formula; symmetry; method; result; experimental value
orthorhombic O₄PbW; Cmcm; MS-B86bl; ΔEf -1.64 eV per atom; O4PbW (I41/a): formation enthalpy = -1121 kJ/mol (298 K)
monoclinic AlAsB₃P₃; Pm; DFT (LDA); Debye temperature derived from elastic moduli 742.0 K; -
Sr2GeS4; P21/m; DD-PBE0; calculated Eg 4.00 eV; -
trigonal MoPtS₃Te; P3m1; rVV10; lowest ω_opt(Γ) (< 0 if imaginary) 24.78 1/cm; -